According to r2SCAN meta-GGA, a free-standing 0.98 nm diameter [100] nanowire of Rh (Fm-3m) (21 atoms per repeat) (remark: magnetic here, unlike the bulk, perhaps spuriously; functionals differ widely on its moments) has a largest atomic magnetic moment of 0.85 μB, a lowest atomic magnetic moment (negative if opposed to the largest) of -0.85 μB and a net sum of the atomic magnetic moments (per 21-atom cell) of 0.00 μB.

At the GGA-PBEsol level, a free-standing 0.46 nm diameter [2-1-10] nanowire of Co (P63/mmc) (4 atoms per repeat) shows a largest atomic magnetic moment of 1.83 μB, a lowest atomic magnetic moment (negative if opposed to the largest) of 1.80 μB and a net sum of the atomic magnetic moments (per 4-atom cell) of 7.26 μB.